Calculated properties

Na2SnSe2S in C2/m, (10-1) surface
functional: r2SCAN meta-GGA
surface energy: 0.30 J/m2

AlCaO$_6$SrTa in #82, (1 0 3)-oriented surface
functional: r2SCAN meta-GGA
surface energy: 1.50 J/m2

AgCsS$_3$Zr in #63, (0 1 0)-oriented surface
functional: r²SCAN+rVV10
surface energy: 0.48 J/m2

TiFe3Co8Ge4 in Pm-3m, (221) surface
functional: r2SCAN meta-GGA
surface energy: 2.39 J/m2

wurtzite-stannite Ag$_2$HgS$_4$Sn, (1 1 0)-oriented surface
functional: r²SCAN+rVV10
remark: perhaps lowered by a distortion
surface energy: 0.31 J/m2

Sr2La2Sc2GeSiO12 in R3, (10-17) surface
functional: r2SCAN meta-GGA
surface energy: 1.20 J/m2

CaNd2Ga2O7 in Cc, (010) surface
functional: r2SCAN meta-GGA
surface energy: 1.30 J/m2

O$_{12}$Sb$_4$Si$_3$ in #220, (2 1 1)-oriented surface
functional: r²SCAN+rVV10
remark: may be polar
surface energy: 1.10 J/m2

N$_2$PtRe in #194, (10$\bar{1}$2)-oriented surface
functional: GGA-PBEsol
surface energy: 2.67 J/m2

Zr2Ir6B in Fm-3m, (311) surface
functional: r2SCAN meta-GGA
surface energy: 2.97 J/m2

HfZr2 in Cmcm, (010) surface
functional: r2SCAN meta-GGA
surface energy: 1.90 J/m2

CrNb2O3 in P4/mmm, (210) surface
functional: r2SCAN meta-GGA
surface energy: 1.85 J/m2

CoFe$_2$Nb$_2$Si in #63, (0 1 1)-oriented surface
functional: r2SCAN meta-GGA
surface energy: 2.73 J/m2

Na2In2SiSe6 in Cc, (11-1) surface
functional: r²SCAN+rVV10
remark: may be polar
surface energy: 0.46 J/m2

BiNb$_2$Ta in #129, (0 0 1)-oriented surface
functional: r²SCAN+rVV10
surface energy: 0.30 J/m2

NiSb2 in Pnnm, (201) surface, no spin
functional: r2SCAN meta-GGA
surface energy: 0.81 J/m2

Al$_2$As$_{16}$In$_{12}$LiMgMn in #42, (1 0 0)-oriented surface
functional: r²SCAN+rVV10
surface energy: 0.73 J/m2

ordered CsGaTe$_{0.5}$Se$_{1.5}$ in #1, (1 0 0)-oriented surface
functional: r2SCAN meta-GGA
surface energy: 0.13 J/m2

CsTaWO5F2 in Cm, (100) surface
functional: r²SCAN+rVV10
remark: may be polar
surface energy: 1.01 J/m2

O$_4$Ru$_2$Sr in #11, (1 0 1)-oriented surface
functional: r2SCAN meta-GGA
surface energy: 0.94 J/m2

TaWC2 in P63/mmc, (10-12) surface
functional: r2SCAN meta-GGA
surface energy: 1.96 J/m2

B$_2$Mg$_3$N$_4$ in #134, (1 1 0)-oriented surface
functional: r2SCAN meta-GGA
surface energy: 0.43 J/m2

Ba4Nd2Cu5TaO14 in Pmm2, (120) surface
functional: r2SCAN meta-GGA
surface energy: 1.06 J/m2

K$_2$S$_3$Sc$_6$Se$_6$ in #193, (0001)-oriented surface
functional: r2SCAN meta-GGA
surface energy: 0.33 J/m2